Simulation summary

## antipolar orthorhombic (Pbca) ZrO2 with Ta on 6.25% of the cation sites and N on 3.12% of the anion sites, stress-free, one quasi-random Zr30Ta2O62N2 cell
r2SCAN+rVV10 results
mean atomic charge of Ta from Bader analysis: 2.96 e
mean atomic charge of Zr from Bader analysis: 2.68 e
mean atomic charge of N from Bader analysis: -1.63 e
mean atomic charge of O from Bader analysis: -1.34 e

## Al(CH3)2Cl2 adsorbed on Al/Cu-terminated η2-CuAl(001) (axes b < c < a)
rev-vdW-DF2 results
remark: this method missed its lab check; some starts fell apart, so it may be short-lived
formation energy referenced to solid Al and gas-phase CH4, HCl and H2: -3.05 eV

## ZrSiO4 [I41/amd], Pd on Si's site
r2SCAN with HSE06 band edges results
remark: less sure for a partly filled d or f shell; the host's gap may be too narrow
triple acceptor level (2−/3−) above E_v: 4.87 eV
triple acceptor level (2−/3−) below E_c: 1.58 eV

## gaseous BiBr3, name: bismuth tribromide
G0W0@ωB97X-D3(BJ)//ωB97X-D3(BJ) results
ionization energy of occupied level 1, counted from the highest, degenerate levels grouped: 10.2 eV

## inward diffusion of N at the Si-terminated C49-TiSi2(021) surface, axes a < c < b, the most weakly bound atom of an adsorbed layer of 4.9 N atoms/nm² (4 per cell), with the others left on the surface, from its most stable site on the surface to that up to 2.37 Å deep
rev-vdW-DF2 results
remark: not checked against measurements; the real surface would probably be partly covered by its own adatoms
overall energy barrier without zero-point correction: 1.31 eV
shift in activation energy due to zero-point vibrations: -0.02 eV
ν_0(300 °C): 5.5e+12 s⁻¹

## m-hafnium oxide, lanthanum-carbon pair (LaHf–CO), on O bonded to 4 Hf at 2.20 Å on average, magnetization 1 μB per cell at charge 0 and 0 μB per cell at charge -1
DD-r2SCAN results
remark: the host also self-traps holes; such values missed their lab check
vertical photoluminescence energy for hole capture at charge -1: 2.56 eV
vertical photoionisation energy for hole release from charge state 0: 4.90 eV

## bare amorphous Al2O3, reaction AlCl3* + NH3(g) → AlCl3(NH3)* at a top Al atom (originally bonded to 3 O), 1.11 nm² cell
rev-vdW-DF2//r2SCAN+rVV10 results
remark: not checked against measurements; a state may be metastable; one patch of a glass that a learned potential made
reaction energy of the ligand's uptake: -1.01 eV

## Si0.5Ge0.5(100)-(2×1) with one F per dimer atom, etch step (*Ge)GeF3 + F2(g) → *GeF + GeF4(g) (F2 breaking the last Ge-Ge back bond; once the site has reacted with 2 F2), 1.22 nm² surface cell
r2SCAN+rVV10 results
remark: one random arrangement of the alloy
change in zero-point energy from the separated reactants to the separated products: 0.04 eV

## a Wulff-shaped particle of zinc blende (F-43m) ZnO, with water at a chemical potential of -1.5 eV from a free molecule's energy at 0 K, from bulk and surface energies alone
one-shot HSE06 on r2SCAN+rVV10 orbitals and geometries results
remark: the same calculation in r2SCAN+rVV10 missed its lab check
equivalent sphere diameter below which it is more stable than the wurtzite (P63mc) phase (at that phase's density): 3.1 nm

## clean GaAs(110), reaction AsH3(g) → AsH2* + H* (dissociative adsorption; AsH2 goes to the Ga atom and H to the As atom) at two top atoms that face each other across a trough (bare Ga and bare As), 1.35 nm² cell
ωB97M-V//r2SCAN+rVV10 results
remark: r2SCAN+rVV10 missed its lab check on barriers
E_a from the adsorbed state: 0.74 eV
E_TS − E(separated reactants): 0.07 eV
reverse activation energy: 0.49 eV

## isolated Mn adatom on Cu(100) under 1.5% biaxial tensile strain
transition-state theory on r2SCAN+rVV10 results
remark: not checked against measurements
per-path rate constant for hopping in the lowest-barrier direction at 25 °C: 150000 s⁻¹
per-path rate constant for hopping in the lowest-barrier direction at 100 °C: 4.4e+06 s⁻¹
per-path rate constant for hopping in the lowest-barrier direction at 250 °C: 2.2e+08 s⁻¹
per-path rate constant for hopping in the lowest-barrier direction at 400 °C: 1.9e+09 s⁻¹

## BiSbTe3 [P2/m], substitutional cobalt impurity at the antimony site (CoSb), atomically ordered alloy
r2SCAN+rVV10 results
remark: this charge state isn't settled
Q_Bader(Co), q = 0: 0.36 e
Q_Bader(Co), q = -1: 0.63 e